Calculated properties

formula  symmetry  theory  result
ZnVO3  Pnma  r2SCAN+U  elastic stiffness constant C11 420 GPa; elastic stiffness constant C12 131 GPa; elastic stiffness constant C13 172 GPa; elastic stiffness constant C22 346 GPa; elastic stiffness constant C23 105 GPa; elastic stiffness constant C33 345 GPa
Ba2CuAu6In  C2/m  DFT (r2SCAN)  ε2 at 0.5 eV excluding the intraband (Drude) term 57; ε2 at 0.75 eV excluding the intraband (Drude) term 35; ε2 at 1 eV excluding the intraband (Drude) term 30; ε2 at 1.25 eV excluding the intraband (Drude) term 23; ε2 at 1.5 eV excluding the intraband (Drude) term 21; ε2 at 2 eV excluding the intraband (Drude) term 15
CaPt4In6  I-42m  DFT (r2SCAN)  reflectivity at 450 nm 59 %; reflectivity at 550 nm 52 %; reflectivity at 633 nm 46 %; reflectivity at 650 nm 46 %
Na2Sc2NpS6  C2/m  DFT (r2SCAN)  distance to the convex hull 19 meV atom⁻¹; energy of cohesion 4.90 eV per atom; volumetric mass density 3.71 g/cm³; formation energy with SOC -1.962 eV per atom